Computed values

## monoclinic FeNi7 (C2/m)
EAM (force field) results
mean atomic volume: 11.0 A^3/atom